Simulation summary

Compound & Symmetry & System & Functional & Remark & Surface energy γ [J/m2] \\
\hline
KAlSb4 & Pnma & (001) surface & r2SCAN meta-GGA & may be polar & 0.5 \\
Ca3Au(101) surface & Pnma & - & r2SCAN meta-GGA & - & 0.6 \\
PbY8Ta3O21(20-1) surface & C2 & - & r2SCAN meta-GGA & - & 1.2 \\
Ag5Ga6O12 & I-4 & (103) surface & r2SCAN meta-GGA & - & 0.9 \\